Simulation summary

PbSnTe2 (P21/m) by r²SCAN+rVV10 -> mass density 7.27 g/cm3, energy relative to competing phases 36 meV per atom, cohesive energy (E_coh) 3.24 eV per atom
Cu7Si6O18 (No. 146) by r2SCAN meta-GGA -> mass density 3.16 g/cm3, energy relative to competing phases 107 meV per atom, cohesive energy (E_coh) 5.38 eV per atom, N(E_F) 0.29 per eV per atom
Rb2ZnSiH6 (P63mc) by r2SCAN meta-GGA -> mass density 2.18 g/cm3, energy relative to competing phases 43 meV per atom, cohesive energy (E_coh) 2.35 eV per atom
BaPdPt2 (R-3m) by DFT (PBEsol) -> mass density 13.42 g/cm3, energy relative to competing phases -1 meV per atom, N(E_F) 0.64 per eV per atom